formula & space group & system & theory & depth of the O K edge's first peak under the conduction band by the Bethe-Salpeter equation [eV] & linear dichroism of the O K edge [Mb] \\
\hline
triclinic ZrBiO4 & P-1 & element: O, site: O5 & BSE on r2SCAN & 0.0 & 2.48 \\
orthorhombic CuLuO3 & Pnma & element: O, site: O1 & BSE on r2SCAN & 0.3 & 4.23 \\